DFT results

formula & symmetry & functional & binding energy of a hydrogen-like donor [meV] & orbital radius of a hydrogen-like donor [Å] & static permittivity that screens a point charge \\
\hline
rhombohedral ordered In$_{1.5}$Ga$_{0.5}$O$_{3}$ & R$\bar{3}$ & DFT-r2SCAN & 26.3 & 24.0 & 11.3 \\